Computed values

With DFT (r2SCAN), we obtain for KPtAs (P213) a r2SCAN resistivity of a square wire of width 8 nm at 300 K of 75.6 μΩ·cm. Calculations on V2CAs MAX phase with DFT (r2SCAN) yield a r2SCAN resistivity of a square wire of width 8 nm at 300 K of 32.5 μΩ·cm. With DFT (r2SCAN), we obtain for RbKCu4Si2 (P-6m2) a r2SCAN resistivity of a square wire of width 8 nm at 300 K of 21.4 μΩ·cm. With DFT (r2SCAN), we obtain for CoNiSnSb (P3m1) a r2SCAN resistivity of a square wire of width 8 nm at 300 K of 15.0 μΩ·cm. With DFT (r2SCAN), we obtain for hexagonal V3MoP4 (P-6m2) a r2SCAN resistivity of a square wire of width 8 nm at 300 K of 40.4 μΩ·cm. With DFT (r2SCAN), we obtain for tetragonal LaNi2Si2 (I4/mmm) a r2SCAN resistivity of a square wire of width 8 nm at 300 K of 26.9 μΩ·cm. Calculations on tetragonal TiSiTe (P4/nmm) with DFT (r2SCAN) yield a r2SCAN resistivity of a square wire of width 8 nm at 300 K of 30.1 μΩ·cm. Calculations on rhombohedral Th2CP (R-3m) with DFT (r2SCAN) yield a r2SCAN resistivity of a square wire of width 8 nm at 300 K of 69.2 μΩ·cm. Calculations on CrB-type niobium monoboride (Cmcm) with DFT (r2SCAN) yield a r2SCAN resistivity of a square wire of width 8 nm at 300 K of 24.0 μΩ·cm. Calculations on AlB2-type niobium diboride (P6/mmm) with DFT (r2SCAN) yield a r2SCAN resistivity of a square wire of width 8 nm at 300 K of 17.3 μΩ·cm. With DFT (r2SCAN), we obtain for hexagonal Zr6TcAs2 (P-62m) a r2SCAN resistivity of a square wire of width 8 nm at 300 K of 78.1 μΩ·cm. Calculations on Cu2TiAl (Fm-3m) with DFT (r2SCAN) yield a r2SCAN resistivity of a square wire of width 8 nm at 300 K of 25.0 μΩ·cm. With DFT (r2SCAN), we obtain for NiPdBe2 (P4/mmm) a r2SCAN resistivity of a square wire of width 8 nm at 300 K of 18.1 μΩ·cm. With DFT (r2SCAN), we obtain for tetragonal CaRhH2 (P4/mmm) a r2SCAN resistivity of a square wire of width 8 nm at 300 K of 5.6 μΩ·cm. Calculations on LiSr2Pd2 (Immm) with DFT (r2SCAN) yield a r2SCAN resistivity of a square wire of width 8 nm at 300 K of 17.0 μΩ·cm. Calculations on tetragonal LiBaAuBiAs (P4/nmm) with DFT (r2SCAN) yield a r2SCAN resistivity of a square wire of width 8 nm at 300 K of 54.8 μΩ·cm.